Computed values

[HSE] BaCu2SiTe2Se2 [P3121]: calculated energy band gap = 1.94 eV